Crystal, Symmetry, System, Method, Remark, Result, experimental value
Cu4S4Ti, I-42m, -, "a photovoltaic cell's simulation (drift-diffusion, with HSE06's gap and AMSET on r2SCAN's bands)", -, monochromatic cell efficiency η at 405 nm 55.0 %; fill factor under 405 nm laser illumination 89 %; zero-bias spectral responsivity (SR) at a laser wavelength of 405 nm 327 mA/W; open-circuit photovoltage under laser excitation at 405 nm 1.88 V, -
BiGeLiTe3, P3m1, -, r2SCAN+D4, -, volume 28.9 Å^3/atom, -
Ge3PtTb2, P6/mmm, -, r2SCAN, 4f levels left out, calculated bandgap 0.00 eV, -
NdO3V, P2_1/m, -, r2SCAN+U, -, mass density 6.79 g/cm³; E_hull (compound itself excluded from the hull) -106 meV/atom, "NdO3V (perovskite, Pnma): density = 6.868 g/cm³ (from unit-cell volume)"
LaMgO6SrTa, Pc, -, the RPA on formation and cohesion (on r2SCAN's orbitals), -, formation energy E_f at the RPA level -3.39 eV/atom, -
chalcopyrite BeGeP2, -, -, r2SCAN, -, mass density 3.41 g/cm³; E_hull (compound itself excluded from the hull) -41 meV/atom; atomisation energy per atom 3.95 eV/atom, -
LiYAsH, P4/nmm, (111) surface, r2SCAN+rVV10, -, surface formation energy 1.16 J m-2, -
C2TaTi, R-3m, -, derived from the RPA on the volume (on r2SCAN's orbitals), -, RPA mass density 9.92 g/cm³, -